ZrO2(001) (monoclinic, hydroxylated, bridging OH at 7.5 nm⁻²), surface O atom (bonded to 2 Zr, and to Al of the adsorbate; 0.6 Å below the adsorbate-free surface's top heavy atom) beside the adsorbed product of the step O-H* + AlCl3 → O-AlCl2* + HCl, surface concentration Γ = 0.93 nm⁻²
functional: r2SCAN+rVV10
remark: the product may have lower forms
distance from O to its nearest bonded Zr neighbour: 2.10 Å
longest O–Zr bond: 2.20 Å
substrate–adsorbate bond distance d(O–Al): 1.80 Å